Calculated properties

When the (110) surface of LiNbOsSn (F-43m) (13.4 Å film) is calculated with PET-MAD-S 1.6 (machine-learned potential), the E_surf is 1.55 J/m^2.
We ran DFT (PBEsol) on the (0 0 1) surface of monoclinic Au3Ag2Zn2 (C2/m) (12.6-Å-thick slab) and found that its E_surf is 1.38 J/m^2.
When the (11-20) surface of rhombohedral ScPt4Al3 (R-3m) (4.3-Å-thick slab) is calculated with hybrid DFT (HSE06) (remark: doubtful: it includes the strain energy of another functional's geometry), the E_surf is 1.55 J/m^2.
We ran DFT (r2SCAN) on the (11-20) surface of TaVMoC2 (R3m) (6.0 Å film) and found that its E_surf is 3.21 J/m^2.
When the (1 1 0) surface of orthorhombic CaBiO2I (Cmcm) (20.9-Å-thick slab) is calculated with DFT (r2SCAN), the E_surf is 0.64 J/m^2.
When the (0 0 1) surface of monoclinic CsTlF2 (C2/m) (10.8-Å-thick slab) is calculated with DFT-LDA (remark: doubtful: it includes the strain energy of another functional's geometry), the E_surf is 0.25 J/m^2.
We ran SevenNet-0 (machine-learned potential) on the (0 1 0) surface of orthorhombic Ni2GaGe2 (Pmmn) (8.2-Å-thick slab) and found that its E_surf is 0.56 J/m^2.
We ran DFT (r2SCAN) on the (110) surface of Hf4TiN5 (I4/m) (5.0 Å film) and found that its E_surf is 2.35 J/m^2.
We ran DFT (r2SCAN) on the (1 0 0) surface of orthorhombic SrMoO4 (Cmcm) (11.4-Å-thick slab) and found that its E_surf is 0.29 J/m^2.
When the (0001) surface of hexagonal Sr3IrN3 (P63/m) (13.1-Å-thick slab) is calculated with DFT (PBEsol), the E_surf is 0.69 J/m^2.
When the (1 1 0) surface of cubic TaTcIrAl (F-43m) (10.9-Å-thick slab) is calculated with HSE12s (remark: doubtful: it includes the strain energy of another functional's geometry), the E_surf is 3.25 J/m^2.
When the (10-10) surface of ZrNiAl-type LaPdSn (13.1-Å-thick slab) is calculated with hybrid DFT (HSE06) (remark: doubtful: it includes the strain energy of another functional's geometry), the E_surf is 1.11 J/m^2.
We ran r²SCAN+SOC on the (100) surface of YPt2Cu (I4/mmm) (8.2 Å film) and found that its E_surf is 1.63 J/m^2.
We ran r²SCAN+rVV10 on the (1 0 1) surface of tetragonal Zr2Co2Sn (P4/mbm) (11.9-Å-thick slab) and found that its E_surf is 2.09 J/m^2.
We ran hybrid DFT (HSE06) on the (10-11) surface of hexagonal close-packed Al (6.5-Å-thick slab) (remark: doubtful: it includes the strain energy of another functional's geometry) and found that its E_surf is 0.85 J/m^2. Experimentally, Al (Fm-3m) has a mean surface energy of 1.1 J/m² (300 K, approximate).
We ran vdW-DF2 on the (10-10) surface of hexagonal Y2Fe3Al (P63/mmc) (8.9-Å-thick slab) (remark: doubtful: it includes the strain energy of another functional's geometry) and found that its E_surf is 1.16 J/m^2.
We ran hybrid DFT (HSE06) on the (0 0 1) surface of triclinic Pd13Sn2 (P-1) (15.4-Å-thick slab) (remark: doubtful: it includes the strain energy of another functional's geometry) and found that its E_surf is 1.51 J/m^2.
When the (11-20) surface of rhombohedral GdTlSe2 (R-3m) (8.3-Å-thick slab) is calculated with hybrid DFT (HSE06) (remark: doubtful: it includes the strain energy of another functional's geometry), the E_surf is 0.55 J/m^2.
We ran hybrid DFT (HSE06) on the (1 1 0) surface of tetragonal SrH4N2 (I41/amd) (7.7-Å-thick slab) and found that its E_surf is 0.30 J/m^2.
We ran DFT (PBEsol) on the (0 0 1) surface of orthorhombic BaCdO2 (Pnma) (11.9-Å-thick slab) and found that its E_surf is 0.86 J/m^2.
When the (1 1 0) surface of tetragonal NbPdZn2 (P4/mmm) (8.1-Å-thick slab) is calculated with rMS-RPBEl (remark: doubtful: it includes the strain energy of another functional's geometry), the E_surf is 1.64 J/m^2.
We ran hybrid DFT (HSE06) on the (1 0 0) surface of tetragonal FePtCu2 (I-4m2) (5.5-Å-thick slab) (remark: doubtful: it includes the strain energy of another functional's geometry) and found that its E_surf is 1.64 J/m^2.
We ran r²SCAN+SOC on the (0001) surface of hexagonal Ag3Zn3Al (P63/m) (11.1-Å-thick slab) (remark: doubtful: it includes the strain energy of another functional's geometry) and found that its E_surf is 0.90 J/m^2.
We ran HISS on the (010) surface of Rb2CaZn2Se4 (C2/m) (6.2 Å film) (remark: doubtful: it includes the strain energy of another functional's geometry) and found that its E_surf is 0.56 J/m^2.